First-principles data

Compound	Symmetry	Theory	Formation energy [eV atom⁻¹]
CsRb2Ag2GaSeS3	P2_1/c	r2SCAN meta-GGA	-0.97
Hg2TiO4	Fddd	r2SCAN+U	-1.62
Cs2Mo4O13	P6_3	r2SCAN+U	-2.03
ZnScGaS4	I-4	r2SCAN meta-GGA	-1.22
ScHO	R-3m	HSE06 hybrid DFT	-2.29
Cs2Ga2TaO5(AsO4)	P2_1/m	r2SCAN meta-GGA	-2.21
B22P3S4	P-3m1	r2SCAN meta-GGA	-0.28
Ba4Bi2Te	I-42d	r2SCAN+rVV10	-1.49
LiAsSe2	R-3m	r2SCAN+rVV10	-0.58
InSbSe3	Pnma	HSE06+D3	-0.47
K2BiVO6	P2_12_12_1	r2SCAN meta-GGA	-1.91
NbMo3N	P4/nmm	r2SCAN meta-GGA	-0.53